crystal & symmetry & case & functional & result \\
\hline
Zr$_{6}$C$_{2}$N & P4$_{2}$/mnm & (001) surface plane, 10.0 Å film & HISS & electronic density of states near the Fermi level (within about 0.2 eV) 0.542 states/eV per atom \\
SrPdRuGe$_{2}$ & I$\bar{4}$m2 & - & r²SCAN+SOC & electronic density of states near the Fermi level (within about 0.2 eV) 0.312 states/eV per atom \\
TaNi$_{7}$As$_{2}$ & I4/mmm & (100) surface plane, 3.7 Å film & r²SCAN & electronic density of states near the Fermi level (within about 0.2 eV) 0.610 states/eV per atom \\
ZrMnGe & Pnma & (010) surface plane, 7.4 Å film & vdW-DF-C09 & electronic density of states near the Fermi level (within about 0.2 eV) 0.855 states/eV per atom; degree of spin polarisation around E$_{F}$ -2.31 %; highest spin moment of any atom 3.405 μ_B \\
TaNi$_{2}$Al$_{5}$ & I4/mmm & (100) surface plane, 3.9 Å film & HSE06 & electronic density of states near the Fermi level (within about 0.2 eV) 0.287 states/eV per atom \\
TaRuCu$_{2}$ & I4/mmm & (100) surface plane, 3.6 Å film & N12 & electronic density of states near the Fermi level (within about 0.2 eV) 0.669 states/eV per atom \\
CaLa$_{4}$N$_{4}$ & I4/m & (001) surface plane, 7.9 Å film & PBEsol & electronic density of states near the Fermi level (within about 0.2 eV) 0.754 states/eV per atom \\
V3Cu & Cmmm & (100) surface, 9.2 Å film & HSE06 & electronic density of states near the Fermi level (within about 0.2 eV) 0.548 states/eV per atom \\